Computed values

Sc2Ti2Ge2N (space group I4/mmm) | r2SCAN+SOC (remark: doubtful: it includes the strain energy of another functional's geometry) | E_form -1.20 eV atom⁻¹